compound, system, theory, remark, result
clean (10-10)-oriented GaN surface, "surface N atom (bonded to 3 Ga, and to Pt of the adsorbate; 0.1 Å above the adsorbate-free surface's top heavy atom) beside reacted Pt(MeCp)Me3 (split into C8H13Pt (on Ga and N) and CH3 (on Ga)), coverage 1.01 per nm²", r²SCAN ΔSCF on r²SCAN+rVV10 geometries, "its lab check passed, but had no case like this; other products may be lower", binding energy Eb of the nitrogen 1s level with respect to the vacuum level of the surface without adsorbates (calibrated to one measured line) 401.28 eV; ΔEB(N 1s) relative to the substrate line -0.51 eV; initial-state contribution to the N 1s core-level shift relative to the substrate peak -0.32 eV; N 1s core-level shift from the substrate line (final-state part only) -0.19 eV
"Be+Zr co-substituted rocksalt AlN (cation-site fractions: 12.5% Be, 12.5% Zr)", "stress-free, one quasi-random Al36Be6Zr6N48 cell", r²SCAN+rVV10, -, ECN(N) 5.1; mean bond distance of N to its bonded neighbours 2.007 Å
bare monoclinic ZrO2(-111), "O atom (bonded to O, and to 2 Zr of the surface) of intact adsorbed O3, coverage 0.75 per nm²", r²SCAN on r²SCAN+rVV10 geometries, -, ground-state q_Bader(O) -0.64 e
"silanol-terminated SiO2 (α-cristobalite, (101) face) with 4.9 single ≡Si–OH sites per nm²", "C atom (in C12H31GaN3; bonded to 2 H, N and C; C-N 1.47 Å, C-C 1.52 Å; one of 4 alike) of reacted Ga(NEt2)3 (turned into C12H31GaN3 (with H from the slab, on O)), coverage 0.61 per nm²", r²SCAN ΔSCF on r²SCAN+rVV10 geometries, not checked against measurements; other products may be lower, "core-level C 1s binding-energy shift (relative to C bonded to 2 H, N and C in gaseous Ga(NEt2)3) 0.17 eV; initial-state part of the C 1s shift (relative to C bonded to 2 H, N and C in gaseous Ga(NEt2)3) 0.79 eV; final-state (screening) part of the C 1s shift (relative to C bonded to 2 H, N and C in gaseous Ga(NEt2)3) -0.62 eV"